compound & space group & system & lab value & functional & remark & electron affinity (EA) [eV] \\
\hline
Sc3Al2N5 & C2/m & (100) surface, 13.2 Å film & - & PBE & - & 2.81 \\
4H-GaSe & - & atomically thin sheet, 3-layer stack & GaSe (phase not stated): electron affinity = 3.35 eV & PBE+D3(BJ) & - & 4.05 \\
trigonal ordered CdS₀.₅Se₀.₅ & P3m1, trigonal & (112̄0)-oriented surface, film 8.6 angstroms in thickness & - & HSE06@PBE & - & 4.14 \\
trigonal PbBrI & P3m1, trigonal & atomically thin sheet, 4-layer stack & - & SCAN & doubtful & 4.86 \\
tetragonal ordered Sn₀.₅Si₀.₅O₂ & P4̄2₁m, tetragonal & (100)-oriented surface, film 4.5 angstroms in thickness & - & PBE & - & 5.34 \\
monoclinic ZrO₂ & - & (001)-oriented surface, film 5.3 angstroms in thickness & ZrO2 (phase not stated): electron affinity = 2.07 eV & LDA & - & 3.59 \\
H2NiO2 & P-3m1 & sheet, 2 layers & - & r²SCAN+rVV10 & - & 0.92 \\
trigonal Te & P3₁21, trigonal & (0001)-oriented surface, film 6.0 angstroms in thickness & Te (P3121): electron affinity = 4.6 eV & HSE06 & - & 4.71 \\
SnGeSe2 & Pmc21 & sheet, 1 layer & - & HSE06@PBE & doubtful & 3.55 \\
cubic ZnO & F4̄3m, cubic & (110)-oriented surface, film 4.8 angstroms in thickness & ZnO (P63mc): electron affinity = 4.4 eV & PBEsol & - & 4.40 \\
rutile GeO₂ & - & (001)-oriented surface, film 5.8 angstroms in thickness & - & PBE & - & 5.83 \\
tetragonal Li₄NH & I4₁/a, tetragonal & (001)-oriented surface, film 9.8 angstroms in thickness & - & r2SCAN & - & 1.19 \\
trigonal ordered InSe₀.₅S₀.₅ & P3̄m1, trigonal & atomically thin sheet, 3-layer stack & - & PBE+D3(BJ) & doubtful & 4.65 \\
SiP & C2/m & sheet, 1 layer & - & rev-vdW-DF2 & - & 4.20 \\
orthorhombic MgPbS₂ & Pmmn, orthorhombic & (010)-oriented surface, film 11.4 angstroms in thickness & - & r2SCAN & - & 2.85 \\
orthorhombic Li₂SiO₃ & Cmc2₁, orthorhombic & (110)-oriented surface, film 14.0 angstroms in thickness & - & r2SCAN & - & 1.05 \\
ScNbN2Br2 & - & sheet & - & PBEsol & doubtful & 6.11 \\
orthorhombic ordered In₀.₂Ga₀.₂Al₀.₆As & Imm2, orthorhombic & (100)-oriented surface, film 8.1 angstroms in thickness & - & PBEsol+D3(BJ) & - & 4.10 \\
monoclinic ordered BiSbSe₀.₅Te₂.₅ & Cm, monoclinic & (010)-oriented surface, film 4.3 angstroms in thickness & - & PBE & - & 3.53 \\
Si2GeSn & R3m & (11-20) surface, 6.1 Å film, hydrogen-capped & - & PBEsol & - & 3.39 \\
hexagonal InTe & P6₃/mmc, hexagonal & atomically thin sheet, 2-layer stack & - & PBEsol+D3 & - & 3.92 \\
trigonal CaZn₂P₂ & P3̄m1, trigonal & (112̄0)-oriented surface, film 6.0 angstroms in thickness & - & HSE06 & - & 3.19 \\
AlGaSeS & - & sheet & - & PBE & doubtful & 3.39 \\
hexagonal SiC & P6̄m2, hexagonal & atomically thin sheet, 3-layer stack & SiC (4H, P63mc): electron affinity = 3.17 eV & LDA & - & 3.24 \\